DFT results

Fe2PdSb6 (Pnnm); r²SCAN+rVV10; atomic volume: 21.1 Å^3/atom
ordered Cs₀.₅Li₀.₅MnP (P4/nmm); r²SCAN+rVV10; mass per unit volume: 4.07 g/cm3; energy relative to competing phases: 5 meV/atom; E_coh: 3.45 eV per atom
Ba₂Zn₃Se₅ (I4̄m2); DFT (r2SCAN); mass per unit volume: 5.52 g/cm3; energy relative to competing phases: 92 meV/atom; E_coh: 3.49 eV per atom
BiNbO3(O2) (P21/m); r²SCAN+rVV10; mass per unit volume: 7.17 g/cm3; energy relative to competing phases: 51 meV/atom; E_coh: 5.34 eV per atom
BaSr₂Cu₃O₆ (P6/mmm); r²SCAN+U; magnetization allowing for noncollinear spins: 0.00 T; net magnetic moment per magnetic atom with unconstrained spin directions: 0.00 Bohr magnetons
V2Au3P3 (C2/m); r²SCAN+rVV10; formation energy: -0.41 eV per atom
CoMnO₂(BO₃) (P2₁/c); r²SCAN+U; atomic volume: 8.7 Å^3/atom
Sr₂MnRuO₆ (P2/c); hybrid DFT (HSE06) (remark: the magnetic order is undecided); maximum local magnetic moment: 2.98 Bohr magnetons; Js: 0.10 T; FM stabilisation energy against the most favourable competing order: -65 meV per magnetic atom